DFT results

Ge substituting for Ga in Co3GaC [Pm-3m, no. 221] (substituted fraction x = 1/7) was studied in PBEsol, where its near-Fermi-level density of states (DOS, window half-width ≈ 0.4 eV) equals 0.765 states/eV per atom. Ru substituting for Al (site 2 of 2) in D022 TiAl3 (substituted fraction x = 1/27) was studied in r²SCAN+SOC, where its near-Fermi-level density of states (DOS, window half-width ≈ 0.4 eV) equals 0.471 states/eV per atom. Neutral antisite As on the Cu sublattice (4-fold site) in Ba2MgCu3As4 [P-4m2, no. 115] (30-site supercell) was studied in PBEsol, where its near-Fermi-level density of states (DOS, window half-width ≈ 0.4 eV) equals 0.240 states/eV per atom. A neutral Y vacancy in La3YGa4 [P4/mmm] (32-atom cell) was studied in PBEsol, where its near-Fermi-level density of states (DOS, window half-width ≈ 0.4 eV) equals 0.726 states/eV per atom.